Computed values

InBr [Cmcm] by TASK => calculated excess of the least direct gap over the band gap in TASK 0.45 eV